Simulation summary

Q: What does r2SCAN+rVV10 give for polar orthorhombic (Pca21) ZrO2 with Ga on 6.25% of the cation sites and compensating vacancies on 1.56% of the O sites ((111) film at +2% biaxial strain, one quasi-random Zr30Ga2O63 cell) (remark: not checked against measurements)?
A: The a lattice parameter is 5.309 Å, the cell length b is 5.083 Å and the c-axis length is 5.100 Å.

Q: What does ωB97M-V/SMD//B3LYP-D4 give for the intermediate (INT) along the aqueous-phase pathway for Si–C bond breaking by F⁻ in the Si(NH₂)₃-CH₂SiH₃ cluster model of SiCN (3 further explicit waters, etchant at 1 mol/L, associative path; at this point: adduct)?
A: The Wiberg index of the scissile Si–C bond to the leaving group is 0.71, the intrinsic atomic orbital (IAO) charge on the Si center is 1.69 e, the intrinsic atomic orbital (IAO) charge of the departing carbon is -1.10 e and the new-bond Si–F Wiberg index is 0.41.

Task: estimate the ωB97M-V//ωB97X-D3(BJ) result for gaseous SnF3(OH) (name: trifluoro(hydroxo)tin).
Answer: Sn 5s character of the excess-electron orbital in the relaxed anion 40 %, F 2p character of the excess-electron orbital in the relaxed anion 26 %, Sn 5p character of the excess-electron orbital in the relaxed anion 20 %, O 2p character of the excess-electron orbital in the relaxed anion 6 %, added-electron orbital character not attributable to occupied free-atom shells (geometry-optimized anion) 5 % and RMS radius of the excess-electron orbital in the relaxed anion 1.8 Å

Q: What does ωB97M-V//PBE0-D3(BJ) give for the gas-phase reaction HfMe4 + H2O → HfMe3(OH) + CH4 (remark: not checked against measurements)?
A: The ΔrH(298 K) is -190.1 kJ/mol, the ΔG (298 K, 1 bar) is -192 kJ/mol, the ΔG (500 K, 1 bar) is -193 kJ/mol and the ΔG (700 K, 1 bar) is -194 kJ/mol.

Q: What does r2SCAN+rVV10 give for ReO3Me adsorbed on hydroxylated α-Al2O3(0001), with 15.3 bridging OH per nm² (molecularly adsorbed at 0.73 per nm²)?
A: The sum of the net atomic Bader charges over the adsorbate is -0.10 e and the vacuum level shift ΔE_vac due to adsorption is -0.02 eV.

Q: What does r2SCAN+rVV10 give for CO₂/AlN(10-10), clean surface (molecularly adsorbed at 1.08 per nm²)?
A: The distortion energy of the surface on adsorption is 1.46 eV, the deformation energy of the adsorbate is 2.80 eV, the interaction energy between the distorted adsorbate and distorted surface is -7.01 eV, the nonlocal dispersion contribution to the adsorption energy is -0.21 eV, the ΔZPVE upon adsorption is 0.06 eV and the highest normal-mode wavenumber of the adsorbate in the harmonic approximation is 1519 1/cm.

Task: estimate the r2SCAN on r2SCAN+rVV10 geometries result for a C atom (in a molecule with no bond to the surface; bonded to H, C and N; 1.4 Å below the adsorbate-free surface's top heavy atom) of intact adsorbed imidazole on CH₃-terminated amorphous SiO₂ (4.1 Si-CH₃ nm⁻²) (areal coverage of 0.69 per square nanometer) (remark: one small patch, and a learned potential made the glass).
Answer: C Bader charge (ground state) 0.38 e, q_Bader(C) with the core hole (hole charge included) -0.79 e and Bader electron gain ΔN of the adsorbate in response to core ionization (overestimates the transferred charge) 0.08

Task: estimate the r²SCAN result for the C dopant at a twin boundary on the (21-31) plane of hcp ruthenium (interstitial site, solute coverage 3.21 atoms/nm²).
Answer: minimum C–Ru separation 2.03 Å, Bader charge on the carbon solute -0.82 e and solute-induced expansion normal to the boundary (relative to the clean boundary) 0.10 Å

Q: What does B3LYP-D4/C-PCM with no outer waters give for [Mn(C₂H₄NO₂)(H₂O)₄]⁺ in aqueous solution (octahedral, sextet, ligand bound by 1 amine N and 1 carboxyl O; ligand, in any protonation state: glycinate)?
A: The highest normal-mode frequency (harmonic) is 3834 1/cm.

Q: What does ωB97M-V//ωB97X-D3(BJ) give for gaseous SnMe(NMe2)3 (name: tris(dimethylamido)(methyl)tin) (remark: not checked against measurements)?
A: The VIE is 7.52 eV, the IE_ad is 7.02 eV, the AEA is 0.04 eV and the VDE (anion) is 1.58 eV.

Q: What does transition-state theory on r2SCAN+rVV10 give for Ag/Ir(111) (single adatom) (remark: this method missed its lab check on barriers)?
A: The site-to-site jump frequency per path along the easiest direction at 25 °C is 1.8e+10 s⁻¹ and the site-to-site jump frequency per path along the easiest direction at 100 °C is 4.2e+10 s⁻¹.

Task: estimate the r2SCAN on HSE06 geometries result for the point defect Co_Si in 4H-SiC (P6₃mc) (4H polytype, charge 0, spin 1/2, on the hexagonal site of Si, about Cs symmetry, nucleus: Si with 4 C at 1.88 to 1.89 Å, 3.12 Å from the atom with the most spin, mean of 3 alike) (remark: may be spin-contaminated; the isotropic part lacks core polarization).
Answer: isotropic hyperfine constant a(²⁹Si) -20.7 MHz and axial spin-dipolar term b of the ²⁹Si A-tensor (A∥ = a_iso + 2b) -1.78 MHz

Task: estimate the scalar-relativistic r2SCAN result for an isolated neutral He–Ba atom pair (state: lowest found, ratio: interaction energy / unscreened nuclear repulsion energy) (remark: not checked against measurements).
Answer: interatomic screening function at 3.75 Å separation 0.000198 and interatomic screening function at 4 Å separation 0.000198

Q: What does transition-state theory on HSE06-D3(BJ)//r2SCAN+rVV10 give for the reaction AsH3(g) → AsH2* + H* (dissociative adsorption) at the two atoms of one dimer (bare Si and bare Si) on biaxially strained (−3.0%) clean Si(001)-(2×1) (2.22 nm² slab cell) (remark: r2SCAN+rVV10 missed its lab check on barriers)?
A: The base-10 logarithm of the per-site rate (s⁻¹, per free site) of barrier crossing from the gas at 1 Torr and 1000 °C is 4.5, the log₁₀ of the first-order rate constant for reaction from the adsorbed state, in s⁻¹, at 400 °C is 7.7, the log₁₀ of the first-order rate constant for reaction from the adsorbed state, in s⁻¹, at 600 °C is 8.8, the log₁₀ of the first-order rate constant for reaction from the adsorbed state, in s⁻¹, at 800 °C is 9.6 and the log₁₀ of the first-order rate constant for reaction from the adsorbed state, in s⁻¹, at 1000 °C is 10.1.

Task: estimate the RPBE ΔSCF on r2SCAN+rVV10 geometries result for an O atom (bonded to C, and to Ti of the surface) of intact adsorbed EtCOOH on bare TiN(100) (coverage 0.86 per nm²) (remark: not checked against measurements; at best metastable, as a reacted form is lower).
Answer: core-level O 1s binding-energy shift (relative to O bonded to C in gaseous EtCOOH, after adding the adsorbate-free surface's work function) -2.78 eV

Task: estimate the r²SCAN result for 3C-SiC (F-43m) with Sb on 3.12% of the Si sites (1.5×10²¹ cm⁻³) (periodic array of neutral dopants, at the undoped r2SCAN lattice) (remark: the same calculation in HSE06 missed its lab check).
Answer: spin-orbit correction to the optical effective mass m*_opt in a rigid-band model of the pristine host at equal electron density 0.0 %

Q: What does rev-vdW-DF2 give for BI3 adsorbed on Mo(110) precovered with 23.2 B per nm² (1.12 nm² cell) (remark: an adsorbed state may be short-lived)?
A: The Bader net charge Q_ads is 0.03 e, the work-function difference between the surface with and without the adsorbate is -0.80 eV and the upper end of the adsorbate's harmonic vibrational spectrum is 673 1/cm.

Task: estimate the r2SCAN+rVV10 result for the reaction MoCl5 → MoCl4* + Cl* at a full inhibitor layer of butanethiol (bound by BuSH → C4H9* + S* + ½ H2; 2.7 per nm²), less one molecule per cell, on clean (110) facet of W (lateral cell area: 1.48 nm²) (remark: an unconfirmed saddle).
Answer: net Bader charge of the reacting Mo atom at the TS 1.09 e and net Bader charge of the reacting Cl atom at the TS -0.62 e

Task: estimate the RPBE//rev-vdW-DF2 result for the reaction CH2OH* → CH2* + OH* on Si-terminated IrSi(011) (axes b < a < c).
Answer: E_a from the adsorbed reactant 0.09 eV

Task: estimate the r2SCAN+rVV10//rev-vdW-DF2 result for HCl adsorbed on Co(0001) (remark: the same calculation in rev-vdW-DF2 missed its lab check on binding energies).
Answer: G_ads (harmonic), 10 Pa, 200 °C 0.63 eV, G_ads (harmonic), 10 Pa, 300 °C 0.82 eV and G_ads (harmonic), 10 Pa, 400 °C 1.00 eV

Q: What does LAK on r2SCAN geometries give for Si-substituted R3m InGaZnO₄ (In-site fraction 4%, dopant density 4.9×10²⁰ cm⁻³) (Ga and Zn ordered into separate layers, periodic impurities in the neutral charge state, lattice vectors from r2SCAN before doping, SOC off) (remark: the same calculation in HSE06 missed its lab check)?
A: The computed bandgap shift of the undoped host with the same number of added electrons and a uniform compensating background is 0.006 eV, the upward shift of the absorption onset energy (pristine host, same electron density, uniform neutralising background) is 0.773 eV, the m*_opt (undoped host + jellium, same electron concentration) is 0.359 m₀ and the bare free-carrier plasmon energy of the impurity-free host with the same number of added electrons in jellium is 1.37 eV.

Q: What does LDA give for P42/nmc-phase Hf₀.₅Zr₀.₅O₂ whose cation sites are 3.12% Ba and whose O sites are 1.56% vacant, the vacancies compensating the dopant (epitaxially strained to the (111) plane of the polar phase at -2% biaxial strain, in its own lowest-energy orientation, single Zr₁₆Hf₁₅BaO₆₃ SQS) (remark: not checked against measurements; the tetragonal cell is distorted, and is tetragonal only on average)?
A: The shortest edge length of the pseudo-cubic unit cell is 5.050 Å, the intermediate pseudocubic lattice parameter is 5.069 Å and the pseudocubic long-axis length is 5.092 Å.

Task: estimate the HSE06 on r2SCAN geometries result for a Zn atom (bonded to 4 O; 3.24 Å from the defect) at an O vacancy holding one H (charge -1; as H on metal; the missing O was bonded to 1 Ga and 2 Zn; nearest metals Zn at 1.8 Å, Zn at 2.5 Å, Ga at 2.7 Å, Zn at 3.4 Å and Ga at 3.8 Å) in low-density non-crystalline InGaZnO₄ (mass density 5.53 g/cm³) (remark: such values missed their lab check; a learned potential made the glass; metals trap two of the electrons, and in HSE06 such forms are almost never as stable as charge +1).
Answer: electric quadrupole interaction constant C_Q(⁶⁷Zn) 33.1 MHz

Task: estimate the r²SCAN result for the point defect S_O in monoclinic Ga₂O₃ (3-fold O site (2 Ga_oct neighbors), q = 0).
Answer: nearest-neighbor S–Ga distance 2.18 Å, bond-stretching force constant k between S and its nearest Ga neighbor 11.1 eV/Å², interatomic distance r(S–Ga) to the 2nd through 3rd closest Ga atoms 2.28 Å and bond-stretching force constant between sulfur and each of its 2nd to 3rd closest gallium atoms 7.3 eV/Å²

Task: estimate the r²SCAN result for the point defect Ag_Sn in cassiterite (SnO₂) (most stable geometry for each charge state) (remark: not checked against measurements).
Answer: relaxation volume in charge state -1 with the Fermi level at the valence band maximum 4.1 Å^3 and relaxation volume in charge state -1 with the Fermi level at the conduction band minimum -4.5 Å^3

Task: estimate the rev-vdW-DF2 result for monolayer HfSe₂ on monolayer GaSe (parallel, AbbA CaB stacking) (site letters run upward, cations lowercase and anions uppercase, layers constrained to equal in-plane lattice constants) (remark: not checked against measurements; sensitive to the choice of valence shells).
Answer: total energy with respect to AbbA BcA stacking 13.84 meV per unit cell and d_int (distance between the layers' facing atomic planes) 3.207 Å

Q: What does LAK + Boltzmann transport with a constant mean free path give for LiPdGa₂ (Fm-3m) (crystal structure from r2SCAN) (remark: the same calculation in r2SCAN missed its lab check)?
A: The 295 K ordinary Hall coeff. (low field, − for electrons, + for holes) is 2.48 ×10⁻¹⁰ m³/C.

Task: estimate the r²SCAN result for diffusion of the Si vacancy along the coincidence interface of tetragonal WSi2(110) with N-terminated TiN(111) (matched at 4:9 surface cells, rotated by 0.2°, TiN strained by 1.2% and 0.4%) (remark: this method missed its lab check; an idealized interface).
Answer: E_segr vs the same defect in bulk WSi₂ (<0 = bound) -1.27 eV

Q: What does B2GP-PLYP-D3(BJ)//ωB97X-D3(BJ) give for gaseous SiCl3(OSiH3) (name: trichloro(siloxy)silane) (remark: not checked against measurements)?
A: The VIE is 11.58 eV, the IE_ad is 10.63 eV, the AEA is 0.42 eV and the VDE (anion) is 2.76 eV.

Q: What does PBEsol give for perovskite-structured SrHfO₃ with 1 vacancy on the Sr sublattice and 1 on the O sublattice per 8 f.u. (most stable configuration found, stress-free, Pm symmetry) (remark: not checked against measurements)?
A: The lowest Γ-point optical phonon frequency (38-atom cell, no LO-TO splitting) is 38 1/cm and the highest optic-mode wavenumber at the Brillouin-zone centre (cell of 38 atoms, LO–TO splitting omitted) is 844 1/cm.

Task: estimate the r2SCAN-D4//ωB97X-D3(BJ) result for the gas-phase dissociative electron attachment e⁻ + MoCp(OH) → MoCp + OH⁻ (remark: not checked against measurements).
Answer: thermochemical onset at 0 K 3.61 eV

Task: estimate the transition-state theory on optB88-vdW//r2SCAN+rVV10 (no better than guessing on published processes) result for the initial uptake of bis(ethylcyclopentadienyl)ruthenium after the inhibitor hexamethyldisilazane (100 Pa; a full layer wherever it stays) on uncovered Ru(0001) vs. NH₂/NH-terminated amorphous Si₃N₄ (4.3 and 4.3 per nm² respectively) (partial pressure of the precursor: 10 Pa) (remark: r2SCAN+rVV10 missed its lab check on sticking probabilities; first steps on ideal surfaces, not a film's selectivity; one patch of a glass that a learned potential made; the slab has a lower form; this approach missed its lab check on selectivity; uptake on Ru(0001) is rough; uptake on Si3N4 is rough).
Answer: log10[uptake rate on Ru(0001) / uptake rate on Si₃N₄] at 150 °C 13.0, log10[uptake rate on Ru(0001) / uptake rate on Si₃N₄] at 250 °C 10.5 and log10[uptake rate on Ru(0001) / uptake rate on Si₃N₄] at 350 °C 8.8